First-principles data

r2SCAN+rVV10 gives a surface Pt atom (bonded to 9 Pt, and to C of the adsorbate; 0.1 Å above the adsorbate-free surface's top heavy atom) beside intact adsorbed hexafluoroacetylacetone (enol) on bare Pt(111) (coverage 0.94 per nm²) a length of the shortest platinum–platinum bond of 2.75 angstrom, a largest bonded Pt–Pt distance of 2.89 angstrom and a surface–adsorbate Pt–C bond length of 2.11 angstrom.